Calculated properties

- amorphous SiO2 with 1.4 free OH per nm², top Si atom (originally bonded to 4 O) carrying 2 hfac (the surface has 2 H on its O atoms), 1.45 nm² cell: r²SCAN+rVV10 (remark: a state may be metastable; another bridge of the slab opens too; one patch of a glass that a learned potential made; the site is in a strained three-membered ring; the surface is metastable, as it has a lower form) Si Bader charge 3.35 e, combined Bader charge of the ligands -1.75 e, outward relaxation of the Si atom 0.29 Å, shortest bond distance from the Si atom to the surface 1.68 Å, number of surface bonds retained by the Si atom 2